Calculated properties

Within PBE, tetragonal Ga₈Co₄Ca in I4/mmm is found to have a formation energy of -0.29 eV per atom.